Simulation summary

Crystal, Space group, Case, measured, Theory, Remark, Result
S1 Se1 Sn1, P63mc, "2D sheet, thickness of 2 layers", -, LAK, -, CBM effective mass 0.35 m₀
H6 La1 O12 P3, P3, "Si_P defect, 1/9 substitution", -, SevenNet-l3i5+D3(BJ) (machine-learned potential), -, substitution energy E_sub 0.17 eV
Hf1 O4 Zr1, I41md, "Zr_Hf⁰ defect, periodic cell with 24 atoms", -, hybrid DFT (HSE06), -, calculated largest spacing between adjacent energy levels near the Fermi level 5.881 eV; calculated energy of the lowest unoccupied state relative to the highest occupied state 5.881 eV
C5 Hf3 Nb1 V1, -, "(010) thin film, film thickness ~9 Å, plane indexed on the ordered lattice, W replacing the outermost Nb atoms", -, DFT (r2SCAN), -, density of states within about 0.2 eV of the Fermi energy 0.275 states/eV per atom
Ba1 N4 W1 Zr1 (100), P21/m, 10.9 Å thick film, -, hybrid DFT (HSE06), -, calculated min. direct gap 2.407 eV
Al1 Ir1 Sc2, Fm-3m, "V_Ir⁰ defect, periodic cell with 32 atoms", -, DFT (r2SCAN), -, density of states within about 0.4 eV of the Fermi energy 0.433 states/eV per atom
MgS, F-43m, "neutral Mg vacancy, 54-atom cell, Mg-rich", -, r2SCAN+D3(BJ), doubtful: it includes the strain energy of another functional's geometry, formation energy E_f 6.77 eV
Mg1 Se1, Pmmn, -, "Mg1 Se1 (zinc blende, F-43m): band gap 4.05 eV (300 K)", DD-r2SCANH, -, calculated largest spacing between adjacent energy levels near the Fermi level 4.652 eV; calculated energy of the lowest unoccupied state relative to the highest occupied state 4.652 eV
Ba5 Bi2 O2, C2/m, -, -, DFT (PBEsol), -, E_f -1.68 eV atom⁻¹
Cu1 Ni1, P63/mmc, "Cu_Ni⁰ defect, periodic cell with 36 atoms", -, DFT (PBEsol), doubtful, density of states within about 0.4 eV of the Fermi energy 1.083 states/eV per atom; cell spin magnetic moment 2.748 μB
Cu2 Mg1 O8 P2, C2, "V_O⁰ defect (site 3 of 4), 52-site supercell, all Δμ = 0 relative to the elemental phases", -, MACE-MPA-0+D3(BJ) (machine-learned potential), -, formation energy E_f 3.28 eV
Ru2Al3Ga, C2, -, -, hybrid DFT (HSE06), -, calculated Eg 0.61 eV